Calculated properties

formula & symmetry & system & method & remark & result & lab value \\
\hline
Ag & Fm$\bar{3}$m & - & r2SCAN & - & density 10.35 g/cm³; mean distance to the nearest neighbour 2.903 Å; lattice constant a 4.106 Å; mean distance from the Ag site to its 12 nearest neighbours 2.903 Å & density 10520 kg/m³ (approximate), a = 4.09 Å (fcc, 300 K, derived from recommended density) \\
ferroelectric orthorhombic HfO$_{2}$ & - & - & MACE-MPA-0 (machine-learned potential) & - & energy relative to the Pbca structure 16.67 meV/atom & - \\
Zn3SeTe2 & Cmc21 & +4.5% biaxial strain in the (001) plane & PBE & - & lattice constant a 4.446 Å; lattice constant b 23.04 Å; lattice constant c 6.827 Å; density 5.038 g/cm³; mean distance to the nearest neighbour 2.607 Å; shortest distance from Te to its first shell of neighbours 2.652 Å & - \\
WGe$_{2}$SiO$_{8}$ & C2 & - & r2SCAN & - & calculated smallest direct gap 2.060 eV & - \\
Ni$_{2}$InSb & P4/mmm & - & PBEsol & - & energy of formation 0.0 eV/atom & - \\
monoclinic ZrO$_{2}$ & - & +2.25% biaxial strain in the (001) plane, other dimensions held & PBE & doubtful & hole mass (harmonic mean over directions) 2.520 m_e & - \\
ordered W$_{0.5}$Mo$_{0.5}$PI & Pmc2$_{1}$ & -1% uniaxial strain along [001] & rev-vdW-DF2 & - & volume 22 Å³/atom & - \\
Bi & Im$\bar{3}$m & - & PBE & doubtful & mean Fermi velocity 13.72 10⁵ m/s & - \\
K$_{2}$SrH$_{2}$Br$_{2}$ & P4/mmm & - & r2SCAN+D3(BJ) & - & energy of formation -1.4 eV/atom & - \\
ordered Sn$_{0.25}$Si$_{0.75}$ & R3m & +3% uniaxial strain along [0001] & PBEsol & - & volume 24 Å³/atom & - \\
Sr$_{2}$TiSnO$_{6}$ & P4/mmm & - & PBEsol & - & volume 13 Å³/atom & - \\
SrCuP & P6$_{3}$/mmc & - & PBE & doubtful & density of states within about 0.2 eV of the Fermi level 0.089 states/eV per atom & - \\